According to r²SCAN, H_i point defect near the interface of a-HfO2 on a-In2O3 (2.1 Å inside a-In2O3 from interface 2, coordinated by 1 O (q = +1) or 1 In (q = -1)) (remark: one site in one model; one charge is only metastable; includes a wider rearrangement of the stack; not converged with the cell's size; its depth differs with its charge; the same calculation in HSE06 missed its lab check) has a transition level above valence band of amorphous In2O3 (+1/-1) of 2.91 eV.